First-principles data

the reaction Ru(EtCp)(dmpd)* → Ru(EtCp)* + dmpd* on Ru(0001) precovered with 5.0 O per nm², 1.59 nm² cell, dmpd: 2,4-dimethylpentadienyl by RPBE//rev-vdW-DF2 (remark: the barrier may be too high, as the path starts above the reactants' lowest state; the path may rise further; only an estimate, as no saddle converged) => energy of the activated complex relative to the reactant in the gas phase 3.20 eV
gas-phase dissociative electron attachment e⁻ + Si(NMe2)3(OEt) → Si(NMe2)2(OEt)⁻ + NMe2 by B2GP-PLYP-D3(BJ)//ωB97X-D3(BJ) (remark: not checked against measurements) => thermochemical onset at 0 K 3.22 eV
gas-phase dissociation AlEt3 → AlEt2 + C2H5 by r²SCAN-D4//ωB97X-D3(BJ) (remark: not checked against measurements) => dissociation energy at 0 K 2.96 eV
Pd3LaS4 (Pm-3n), r2SCAN-optimized geometry by r²SCAN + SOC => ρ₀λ product (constant mean free path approximation) 30.2 ×10⁻¹⁶ Ω m²
V2B3 (Cmcm), (011) top surface, current in that plane and perpendicular to [100], single crystal with fully diffuse surfaces by r²SCAN + a Boltzmann size-effect model (remark: not checked against measurements; its bulk resistivity comes from a calculation that missed its lab check) => film resistivity ρ at t = 5 nm, T = 295 K 30.0 uOhm cm, film resistivity ρ at t = 10 nm, T = 295 K 23.2 uOhm cm, film resistivity ρ at t = 20 nm, T = 295 K 19.7 uOhm cm
gas-phase addition reaction of MoO2Br2 with H2 giving Mo(OH)2Br2 by ωB97M-V//ωB97X-D3(BJ) (remark: not checked against measurements) => reaction enthalpy ΔHr (298 K) -16.2 kJ/mol, reaction Gibbs energy ΔrG at 100 °C and 1 bar 17.2 kJ/mol, reaction Gibbs energy ΔrG at 200 °C and 1 bar 26.6 kJ/mol, reaction Gibbs energy ΔrG at 300 °C and 1 bar 36.0 kJ/mol, reaction Gibbs energy ΔrG at 400 °C and 1 bar 45.5 kJ/mol
amorphous In-Ga-Zn oxide (In:Ga:Zn = 1:4:1), O atom (bonded to 3 Ga; 3.24 Å from the defect) at interstitial H (charge -1; as H on metal; nearest metals Ga at 1.6 Å, Zn at 2.5 Å, Ga at 2.7 Å, In at 2.9 Å and In at 3.3 Å) by r²SCAN (remark: such values missed their lab check; a learned potential made the glass; usually not the lowest form at this charge) => ¹⁷O quadrupolar coupling constant C_Q 6.62 MHz, quadrupolar asymmetry parameter ηQ 0.08
t-HfO2 (101) slab in vacuum (P42/nmc, 6 cation layers), orientation given for a 3.6 × 3.6 × 5.2 Å bulk cell, uncapped, gadolinium doping in the second cation plane, 2 Gd in place of Hf with 1 oxygen vacancy per 45 Å² cell by r²SCAN on r²SCAN+rVV10 geometries (remark: the same calculation in r2SCAN+rVV10 missed its lab check; the doped film is only metastable; the doped film is only metastable with the dopants in the middle) => ΔE_seg with respect to the film centre (negative favours segregation) -0.498 eV per Gd
In_B in free-standing monolayer h-BN by r²SCAN+rVV10 (remark: the electrons may not be bound; the conduction band edge is a weakly bound state; such values missed their lab check) => charge-state transition level (2-/-) under the CBM -0.44 eV
a single Zn adatom on bare TiN(100) by transition-state theory on RPBE with r²SCAN+rVV10's prefactor (remark: the same calculation in r2SCAN+rVV10 missed its lab check on barriers; the program warned about an electronic state; only a scale, as the barrier is under 3 kT) => single-path hopping rate in the most favourable direction at 25 °C 3.9e+11 s⁻¹, single-path hopping rate in the most favourable direction at 100 °C 4.4e+11 s⁻¹, single-path hopping rate in the most favourable direction at 250 °C 5.2e+11 s⁻¹, single-path hopping rate in the most favourable direction at 400 °C 5.7e+11 s⁻¹
H_O in a-InGaZnO4 (cooling rate 270 K/ps), average over sites, Fermi energy at the conduction band bottom, with respect to ½O2 and ½H2 by DD-PBE0 (remark: a learned potential made the glass; not checked against measurements) => formation energy at charge +1 3.57 eV
In2CuCa (Cmcm), DFT-r2SCAN optimised structure, a0 < c0 < b0 by r²SCAN + SOC => mean Fermi velocity vF 8.14 ×10⁵ m/s
the reaction CH3CH2OH* → CH3CHOH* + H* on Ni(111) by rev-vdW-DF2 => TS C···H distance (bond cleavage) 1.60 Å, transition-state imaginary-mode wavenumber with immobile slab atoms, sign dropped 786 cm-1, net atomic Bader charges summed over the adsorbate in the transition state -0.01 e, ZPE correction to the forward barrier -0.19 eV
monoclinic ZrO2 (P21/c), Te on O's site, on the O site with 4 Zr neighbours at a mean 2.21 Å, net spin 1 μB at charge +5 and 0 μB at charge +4, in a metastable form at charge +4 by DD-r²SCAN + one-dimensional multiphonon theory with HSE06 coupling (remark: it has rearranged away from the named sites; one charge is never the lowest (negative U); an unsure charge correction; the host also self-traps holes; the repulsion is overstated; depends on where the coupling is taken; such values missed their lab check badly, and real capture can be far faster) => direct multiphonon hole capture cross-section at 300 K, charge state +4 5e-24 cm²
aqueous conversion of [Cu(C6H5N3)(H2O)2]⁺ (distorted T-shaped, singlet, ligand bound by 1 ring N, protonated at ring N) to [Cu(C6H5N3)(H2O)]⁺ (linear, singlet, ligand bound by 1 ring N, protonated at ring N), balanced by liquid water; ligand, in any protonation state: benzotriazole by LC-ωPBE-D3(BJ)/SMD//B3LYP-D4 with no outer waters (remark: not checked against measurements) => standard Gibbs free energy change at 25 °C 0.0 kJ/mol
the reaction Al(CH3CH(CH2)CH3)F2* → AlF2* + CH3CH(CH2)CH3* on Al-terminated Al3Ta(110) by harmonic transition-state theory on rev-vdW-DF2 (remark: this method missed its lab check on barriers; an earlier saddle may be higher) => log10 k_fwd (s⁻¹) at 200 °C 2.3, log10 k_fwd (s⁻¹) at 300 °C 4.1, log10 k_fwd (s⁻¹) at 400 °C 5.4, log10(k_rev/s⁻¹) at 300 °C, per site at unit coverages 10.4, common logarithm of the reaction probability per molecule striking the surface from the gas at 300 °C 0.0
3C-SiC:In (F-43m, 0.926% of Si sites, [In] = 4.5×10²⁰ cm⁻³), non-SOC calculation, ordered array of neutral impurities, host at its undoped r2SCAN lattice constants by r²SCAN (remark: not checked against measurements; its carriers are neither clearly free nor bound) => change in CBM energy due to doping, with the host atom cores as reference 0.034 eV, spectral weight PKm(k) of the conduction band edge state 98 %, percentage contribution of indium to the conduction band minimum (CBM) 0.8 %, difference in conduction band edge energy between spin channels (minority minus majority) 0.000 eV
gas-phase dissociative ionization e⁻ + HfCp2Br2 → HfCpBr2 + Cp⁺ + 2 e⁻ by ωB97M-V//ωB97X-D3(BJ) (remark: not checked against measurements) => thermochemical onset at 0 K 12.34 eV
NH2/NH-terminated β-Si3N4(0001) (6.0 NH2 nm⁻², 6.0 NH nm⁻²), band of the bend of NH bonded to two Si (the 3rd highest in wavenumber of 3 such; one mode per cell) at the reacting site after the step N-H* + SiMe3Cl → N-SiMe2Cl* + CH4, A_cell = 1.5 nm² by GGA-PBEsol (remark: not checked against measurements; the product may have lower forms) => surface-normal component of the infrared intensity per cell 0.5 km/mol
LaF3(0001) surface, reaction La* + F* + Hacnac(g) → La(acnac)* + HF(g) (acnac = 4-iminopent-2-en-2-olate) at a top La atom (originally bonded to 9 F), A = 1.33 nm² per surface cell by ωB97M-V//r²SCAN+rVV10 (remark: not checked against measurements) => reaction energy of the ligand's uptake 0.13 eV
interfacial W in the Ru(0001)/Ti-TiN(111) coincidence interface (Ti-terminated TiN), Γ = 1/1.01 atoms/nm², 16:13 interface supercell, twisted by 13.9°, TiN lattice strained 0.3% and 0.3% by r²SCAN (remark: this method missed its lab check; an idealized interface, with no sites tried inside the TiN; the conductor would break within itself first) => Rice-Wang change in cleavage work per impurity atom (negative when embrittling), impurity left on the TiN side of the cleaved interface 3.19 eV, ΔW_sep (solute on the TiN fracture surface) 0.50 J/m^2
an O vacancy in amorphous Ga-Zn oxide (Ga:Zn = 1:1), 162-atom sample no. 1 by HSE06 + transition-state theory with r²SCAN prefactors (remark: a learned potential made the glass; not checked against measurements) => lg(D / cm² s⁻¹) at 100 °C, Fermi level at EC, with trapping at charge 0 -27.7, lg(D / cm² s⁻¹) at 200 °C, Fermi level at EC, with trapping at charge 0 -21.9, lg(D / cm² s⁻¹) at 300 °C, Fermi level at EC, with trapping at charge 0 -18.0, lg(D / cm² s⁻¹) at 400 °C, Fermi level at EC, with trapping at charge 0 -15.3
electron-induced dipolar dissociation of gaseous CrOF2 into O⁻ and CrF2⁺ by ωB97M-V//ωB97X-D3(BJ) (remark: not checked against measurements; unsure, as CCSD(T) disagrees) => thermochemical onset at 0 K 12.85 eV
neutral N atom interacting with a neutral Pb atom in vacuum, lowest-energy state found, with respect to the isolated atoms by scalar-relativistic Hartree-Fock (remark: not checked against measurements) => pair potential V(r) at r = 0.5 Å 929.6 eV, pair potential V(r) at r = 0.6 Å 522.6 eV, pair potential V(r) at r = 0.7 Å 306.4 eV